Computed values

1. B32 NaTl, In_Tl, x_In = 12.5%: PBEsol density of states within about 0.4 eV of the Fermi energy 0.285 states/eV per atom
2. ordered PtAl1.5Ga0.5 (Pn-3m): PBEsol (remark: doubtful) density of states within about 0.4 eV of the Fermi energy 0.338 states/eV per atom
3. LiPtF6 (R-3), neutral Li_i, 32-atom supercell: PBE density of states within about 0.4 eV of the Fermi energy 0.479 states/eV per atom
4. TaZrTe4 (P2/m): PBE+D3(BJ) density of states within about 0.4 eV of the Fermi energy 0.506 states/eV per atom
5. Ge2SiC (P3m1): PBE+D3(BJ) density of states within about 0.4 eV of the Fermi energy 0.192 states/eV per atom
6. Ni2CdO4 (I41/a), Li substituting for Cd, 1 in 4: r2SCAN density of states within about 0.4 eV of the Fermi energy 0.216 states/eV per atom, spin polarisation near the Fermi level 99.78 %, total spin moment per cell 7 Bohr magnetons, maximum local spin moment 0.814 Bohr magnetons
7. GeCSi6 (R3), Ga_Ge, substitution level 1/4: PBE density of states within about 0.4 eV of the Fermi energy 0.133 states/eV per atom
8. Ta2Si (I4/mcm), As_Si, x_As = 6.25%: r2SCAN density of states within about 0.4 eV of the Fermi energy 0.547 states/eV per atom
9. PtAuSn4 (R-3m), Pb_Sn (10-fold site), substitution level 1/16: PBE (remark: doubtful) density of states within about 0.4 eV of the Fermi energy 0.480 states/eV per atom
10. Pt2Bi3 (P63/mmc): PBE density of states within about 0.4 eV of the Fermi energy 0.493 states/eV per atom
11. W9Ge6Si10Sb2 (Cm), intermediate pair: rev-vdW-DF2 density of states within about 0.4 eV of the Fermi energy 0.254 states/eV per atom
12. Ge5As3 (Pm-3m), neutral v_Ge (next to 6 Ge), 32-atom supercell: PBE density of states within about 0.4 eV of the Fermi energy 0.442 states/eV per atom
13. GdY2Fe9 (R3m): r2SCAN density of states within about 0.4 eV of the Fermi energy 0.787 states/eV per atom, spin polarisation near the Fermi level -57.07 %, maximum local spin moment 6.483 Bohr magnetons
14. CoNi2S4 (I41/amd): PBE density of states within about 0.4 eV of the Fermi energy 0.555 states/eV per atom
15. ordered Sn0.25Si0.75 (I-42d): PBEsol density of states within about 0.4 eV of the Fermi energy 0.415 states/eV per atom
16. NbSe2, neutral v_Se in a sheet, 36-atom supercell: PBE density of states within about 0.4 eV of the Fermi energy 0.369 states/eV per atom